- molecule of O2 occupying an interstice of a low-density amorphous InGaZnO4 network (mass density 5.53 g/cm³): r2SCAN (remark: a learned potential made the glass; not checked against measurements; it may sooner change its charge at most sites; a lower hop is often missed; one hop doesn't show how mobile it is) standard deviation across sites next to voids of the minimum single-jump diffusion barrier of O2 (q = 0) 0.81 eV
- amorphous In-Zn-O with In:Zn = 2:1, In atom (bonded to 6 O; 3.04 Å from the defect) at interstitial H (charge -1; as a hydroxyl; nearest metals Zn at 2.4 Å, In at 2.5 Å, Zn at 2.8 Å, Zn at 2.8 Å and Zn at 2.9 Å): HSE06 on r2SCAN geometries (remark: such values missed their lab check, which had only other elements; a learned potential made the glass; it may ionize in a larger cell; metals trap two of the electrons, and in HSE06 such forms are almost never as stable as charge +1; includes a lasting rearrangement of the glass) nuclear quadrupole interaction constant C_Q(¹¹⁵In) -232 MHz
- AuAl2 (Fm-3m), free-standing 2.97 nm thick (110) film, 14 atomic layers: PBEsol on rescaled r2SCAN geometries density of states at the Fermi level 0.340 states/(eV atom)
- Co interstitial in a-Ta2O5, total cell charge +3, mean over cells of the lowest-energy site: r2SCAN (remark: this method missed its lab check; a learned potential made the glass) shortest interatomic distance from Co 1.80 Å
- AlH(CH3)2* dissociation to AlH(CH3)* + CH3* on NiAl(100)-Al: r2SCAN+rVV10//rev-vdW-DF2 (remark: this method puts whole depositions too far uphill) reaction energy E_rxn, non-interacting separate adsorbates -0.63 eV
- amorphous In-Zn-O with In:Zn = 1:5, O atom (bonded to 4 Zn; 3.33 Å from the defect) at an O vacancy with one H 2.7 Å away (charge -1; as H on metal; the missing O was bonded to 4 Zn; the metals nearest to the vacant site are Zn at 1.6 Å, Zn at 1.7 Å, Zn at 1.7 Å, Zn at 2.8 Å and Zn at 3.1 Å): r2SCAN (remark: not checked against measurements; a learned potential made the glass; metals trap two of the electrons, and in HSE06 such forms are almost never as stable as charge +1; without the cell's charged background, about 0.2 eV higher per unit of positive charge; with the core hole its sign may differ) O 1s XPS binding energy shift (initial-state approximation) referenced to the mean of all O sites in the defect-free film 0.11 eV, defect-induced initial-state shift in the O 1s binding energy of the same atom -0.10 eV
- I/Ge(100)-(2×1) with I-Ge-Ge-I dimers, etch step (*Ge)2(*GeI)GeI + HI(g) → (*Ge)(*GeI)GeI2 + *GeH (HI breaking the Ge-Ge back bond), simulation box with 1.28 nm² in-plane area: r2SCAN+rVV10 transition-state shift in the cell's outward dipole moment, referenced to the surface before the step 0.00 e Å, charge q on the reacting I at the TS geometry by Hirshfeld partitioning 0.11 e, charge q on the reacting H at the TS geometry by Hirshfeld partitioning -0.03 e, Δμ⊥ per cell (initial surface → adsorbed products, outward positive) 0.00 e Å
- CoF2 adsorbed on Co/Si-terminated CoSi2(110): RPBE//rev-vdW-DF2 (remark: the same calculation in rev-vdW-DF2 missed its lab check on binding energies; some starts fell apart, so it may be short-lived) harmonic ΔG_ads at 200 °C, 10 Pa -0.45 eV, harmonic ΔG_ads at 300 °C, 10 Pa -0.18 eV, harmonic ΔG_ads at 400 °C, 10 Pa 0.08 eV
- Ca-Sn codoped zincblende AlN with 25% and 25% of the cations replaced, respectively, fully relaxed, single Al24Ca12Sn12N48 SQS: LDA (remark: not checked against measurements) lattice constant a 4.680 Å
- solid Ir(thd)3, molecular crystal, SG C2/c, 4 f.u./primitive cell, hypothetical packing from the Sc analog, disordered structure modeled as ordered: rev-vdW-DF2 density 1.365 g/cc, unique-axis lattice constant 17.463 Å
- monoclinic gallium oxide, Se incorporated on the O sublattice, O sublattice position coordinated by 3 Ga atoms, mean separation 1.91 Å, total spin magnetization 0 μB (charge state +2), 1 μB (charge state +1): DD-r2SCAN (remark: a lower electronic state was found; one charge is never the lowest (negative U); one vibration describes it poorly; the host also self-traps holes; such barriers missed their lab check, and real ones can be far lower) hole capture barrier Eb (classical, CCD, initial charge state q = +1) 0.00 eV, nonradiative hole capture barrier in the Marcus approximation, charge state +1 before capture 0.00 eV
- gas-phase reaction GeH4 + (CH3)2NNH2 → GeH3NHN(CH3)2 + H2: r2SCAN-D4//ωB97X-D3(BJ) (remark: the same calculation in ωB97M-V missed its lab check on activation energies) enthalpy of the singlet transition state relative to the separated reactants at 298 K 186.3 kJ mol⁻¹